According to PBE0, NdOBr (Cmme) (+0.75% axial strain in the [100] direction) has a theoretical band gap Eg of 5.25 eV. According to DFT-PBEsol, Ru₃Ni (Immm) (lattice fixed to that of Ru₃Al) has a theoretical band gap Eg of 0.00 eV. According to HSE06@PBE, vacancy-ordered double perovskite Cs₂PbCl₆ (+1.5% axial strain in the [111] direction) has a theoretical band gap Eg of 2.56 eV. At the rev-vdW-DF2 level, InAgO (Pma2) shows a theoretical band gap Eg of 0.00 eV. According to HSE06@PBE, MoSeTe (P6₃mc) has a theoretical band gap Eg of 1.09 eV. At the HSE06@PBE level, Ga₃PAs₂ (P3m1) (under +2.25% shear between [0001] and [11̄00]) shows a theoretical band gap Eg of 1.24 eV. According to DFT-PBEsol, NbAsP (Cm) has a theoretical band gap Eg of 0.00 eV. In experiments on unstrained ZnGeN2 (Pna21), the band gap is 3.2 eV. According to HSE06@PBE, beta-NaFeO2-type ZnGeN₂ (under +3% shear between [001] and [010]) has a theoretical band gap Eg of 3.25 eV. At the DFT-HSE06 level, GeZn₆O₇ (C2/m) shows a theoretical band gap Eg of 1.97 eV. At the DFT-PBE level, Ag₅CuSn₂ (Pmm2) (-0.5% axial strain in the [010] direction) shows a theoretical band gap Eg of 0.00 eV. According to DFT-r2SCAN, Pb₂HfSnO₆ (P4/mmm) (external pressure of 5 GPa) has a theoretical band gap Eg of 3.04 eV. At the DFT (LDA) level, a two-dimensional (2D) nanosheet of SnSb₂Se₂Te₂ (uniaxially strained by +1.6% along a shortest lattice vector) (remark: doubtful: the gap is so narrow that the bands may be crossed or inverted) shows a theoretical band gap Eg of 0.06 eV.